Computed values

r2SCAN+rVV10 predicts that the short-circuited Cr/PbZr0.5Ti0.5O3/Cr heterostructure (tetragonal P4mm film, all layers (001)-oriented) (16 cation planes thick, ending in (Zr,Ti)O2 below and PbO above, ordered alloy, bcc Cr strained to fit the film, abrupt single-domain model, polarized away from the top interface, planes counted from the interface that the polarization points away from) (remark: not checked against measurements) has an out-of-plane polar shift between the cation and anion sublattices at cation layer 1 of 0.54 Å, an out-of-plane polar shift between the cation and anion sublattices at cation layer 2 of 0.36 Å, an out-of-plane polar shift between the cation and anion sublattices at cation layer 3 of 0.48 Å, an out-of-plane polar shift between the cation and anion sublattices at cation layer 4 of 0.36 Å, an out-of-plane polar shift between the cation and anion sublattices at cation layer 5 of 0.48 Å and an out-of-plane polar shift between the cation and anion sublattices at cation layer 6 of 0.36 Å.